First-principles data

Task: estimate the PET-MAD-S 1.6 (machine-learned potential) result for rhombohedral GaAlNP [R3m] (remark: without LO-TO splitting).
Answer: maximum zone-center phonon frequency (no LO-TO splitting) 680 1/cm